Q: What does HSE06 give for a zirconium-for-hafnium substitution neighboring a calcium-for-hafnium substitution in monoclinic hafnium dioxide (P21/c) (charge -1, spin 1/2, about C1 symmetry, nucleus: Hf with 7 O at 1.97 to 2.27 Å, 2.12 Å from the atom with the most spin) (remark: this charge is never the stable one; the isotropic part lacks core polarization)?
A: The ¹⁷⁷Hf principal hyperfine coupling constant (smallest in magnitude) is -19.6 MHz, the intermediate-magnitude principal value of the ¹⁷⁷Hf hyperfine tensor is -23.6 MHz and the ¹⁷⁷Hf principal hyperfine coupling constant (largest in magnitude) is -25.7 MHz.